Q: What does r2SCAN+D3(BJ)-ATM give for CaCu$_{2}$Al (space group P6$_{3}$/mmc) (on the lattice of BaCu2Al)?
A: The electronic DOS in a window of about ±0.2 eV centered on the Fermi energy is 0.438 states/eV per atom.

Task: estimate the PBEsol result for ordered In$_{0.25}$Al$_{0.75}$P (space group Pm).
Answer: cell volume per atom 21.6 A^3/atom

Q: What does r2SCAN give for KLiMgS2 (space group I-4m2)?
A: The electron effective mass is 0.32 m_e.

Q: What does r2SCAN give for BaMg$_{2}$O$_{3}$ (space group Immm)?
A: The cell length a is 3.592 Å, the b-axis lattice constant is 4.175 Å, the c-axis length is 10.58 Å, the calculated density is 4.896 g/cm3, the average nearest-neighbor distance ⟨d$_{NN}$⟩ is 2.152 Å and the shortest Mg nearest-neighbour distance is 2.022 Å.

Task: estimate the HSE06+D3(BJ) result for ordered GeS$_{1.75}$Te$_{0.25}$ (space group Pm).
Answer: ΔE$_{f}$ -0.32 eV per atom

Task: estimate the HSE06 result for MgHg2Te3 (space group Cmc21).
Answer: cell volume per atom 34.8 A^3/atom

Q: What does MACE-MPA-0 (machine-learned potential) give for NbNiSn (space group F-43m) (at 1.5 GPa)?
A: The lowest ω$_{opt}$(Γ) (< 0 if imaginary) is 199.2 cm^-1.

Task: estimate the r2SCAN+SOC result for Ge$_{3}$Si$_{6}$C (space group R3m).
Answer: electronic DOS in a window of about ±0.2 eV centered on the Fermi energy 0.046 states/eV per atom

Q: What does PBEsol+D3(BJ) give for CsSrGaCl$_{6}$ (space group P312)?
A: The calculated VBM–CBM gap is 3.67 eV.

Q: What does HSE06 give for LaInO$_{3}$ (lanthanum indate) (space group P6$_{3}$/mmc) (+1.2% biaxial strain in the (0001) plane)?
A: The (0001) out-of-plane strain is -1.303 %.

Task: estimate the AM05 result for Sr$_{2}$FeAgO$_{6}$ (space group R-3) (remark: doubtful: it includes the strain energy of another functional's geometry).
Answer: ΔE$_{f}$ -1.62 eV per atom

Task: estimate the r2SCAN-L result for Zn2AlNO2 (space group Cmc21).
Answer: cell volume per atom 11.4 A^3/atom